Q: What does r²SCAN+rVV10 give for V_Mn⁰ in Au3Mn2Pd in No. 65 (pure-element reservoirs, 36-atom supercell) (remark: doubtful: it includes the strain energy of another functional's geometry)?
A: The E_form is 1.48 eV.

Task: estimate the SCAN+rVV10 result for ordered Rb0.8K0.2F(100) in No. 87 (8.8 Å slab).
Answer: E_vac − E_CBM 0.47 eV

Task: estimate the PBEsol result for V_La⁰ (next to 6 Te) in La3STe2 in No. 164 (pure-element reservoirs, 24-atom supercell).
Answer: E_form 1.70 eV

Task: estimate the r2SCAN result for Ni_Ru⁰ in NiRu3Sc2 in No. 166 (simulation box of 24 atoms).
Answer: average displacement of first-nearest-neighbor atoms away from the defect site -0.024 Å and largest displacement magnitude among host-lattice atoms 0.040 Å

Task: estimate the PET-OMat-S (machine-learned potential) result for Ca substituting for Cd in CdIn2O4 in I41/amd (1 in 4).
Answer: substitution energy E_sub -3.87 eV

Q: What does WC give for Ta_Cd in stannite CdCu2SiTe4 (12.5% Ta doping)?
A: The calculated largest gap near EF is 0.245 eV and the calculated highest occupied to lowest unoccupied eigenvalue gap is 0.000 eV.

Q: What does PBEsol give for F substituting for N (next to 3 Mg and 3 Ta) in Mg4Ta3MnN8 in R-3m (1 in 16) (remark: doubtful: the cell isn't fully relaxed)?
A: The DOS within ~0.4 eV of EF is 0.377 states/eV per atom, the spin polarisation near the Fermi level is -22.75 %, the net spin magnetisation per cell is 3.841 μB and the largest local magnetic moment (spin contribution) is 1.925 μB.

Task: estimate the OFR2 result for Pd_Sc⁰ in Mg2Pd3Sc3 in No. 193 (pure-element reservoirs, 32-atom supercell) (remark: doubtful: it includes the strain energy of another functional's geometry).
Answer: E_form 0.58 eV

Q: What does r2SCAN give for In_Pt⁰ in InPtRh2 in No. 139 (pure-element reservoirs, 32-atom supercell)?
A: The E_form is -0.73 eV.

Q: What does LDA give for Au2NiZn(110) in No. 99 (8.1 Å slab)?
A: The DOS within ~0.2 eV of EF is 0.485 states/eV per atom.

Q: What does r2SCAN give for V_Te⁰ in a sheet of zirconium monotelluride (simulation box of 36 atoms)?
A: The distance between the outermost atomic planes is 4.361 Å, the average displacement of first-nearest-neighbor atoms away from the defect site is -0.023 Å and the largest displacement magnitude among host-lattice atoms is 0.103 Å.

Q: What does HSE06 give for a (10-10)-oriented film of Cu6La2Sr (film thickness ca. 13 Å, Miller–Bravais indices {11-20} in the hexagonal parent, Ni substitution at the outermost Cu positions)?
A: The DOS within ~0.2 eV of EF is 0.312 states/eV per atom.